Simulation summary

* Sr3Al2HfO9 in P-3m1: r2SCAN net spin moment with SOC 2.00 μB per formula unit
* Pr2NCl3 in Ibam: r2SCAN effective hole mass along the crystallographic c axis 1.8 m_0, hole effective mass along a 4.8 m_0, hole effective mass along b 5.9 m_0
* CsCaGaTe3 in Cmcm: r²SCAN+rVV10 electric field gradient (EFG) V_zz at cesium nuclei 2.97 ×10²¹ V/m², EFG asymmetry parameter η at the Cs site 0.20, modulus of the cesium nuclear quadrupole coupling e²Qq/h 0.246 MHz, highest NQR transition frequency for Cs 0.053 MHz, electric field gradient (EFG) V_zz at calcium nuclei 1.06 ×10²¹ V/m², EFG asymmetry parameter η at the Ca site 0.40
* NiPdZn2 in P4/mmm: r2SCAN CIELAB lightness L* 80, CIELAB red-green coordinate a* 1, CIELAB yellow-blue coordinate b* 10, C* (CIELAB color) 10
* ZrNiRu2B in P4/mmm: r2SCAN reflectance dip wavelength 660 nm, dip reflectance 50 %
* Cu2SnP in Pmmn: r2SCAN DOS at E_F 0.42 per eV per atom
* Sc2Ir3Si in P6_3/mmc: r2SCAN interband ε_2 at 3 eV 19, interband ε_2 at 5 eV 8.1
* AlOF in Pnma: r2SCAN energy offset between the first and second valence bands 0.00 eV